DFT results

compound & symmetry & system & method & nearest-neighbour distance dNN of C (neighbour: N), charge +1 [Å] & C dopant offset from the lattice site at q = +1 [Å] & nearest-neighbour distance dNN of C (neighbour: N), charge -1 [Å] & C dopant offset from the lattice site at q = -1 [Å] \\
\hline
h-BN & P6_3/mmc & C-on-B substitution (C_{B}) & r2SCAN+rVV10 & 1.37 & 0.00 & 1.48 & 0.48 \\